Computed values

Calculations on Fe(Rh)[0] (next to 4 Fe and 8 Rh) in FeRh4Co in Pmmm (48-atom cell) with DFT-PBEsol (remark: doubtful: the cell isn't fully relaxed) yield an electronic DOS in a window of about ±0.4 eV centered on the Fermi energy of 1.343 states/eV per atom, a spin polarisation in the vicinity of the Fermi level of -1.24 %, a total magnetization of the cell of 17.02 μ_B and a largest atomic spin magnetic moment of 2.559 μ_B.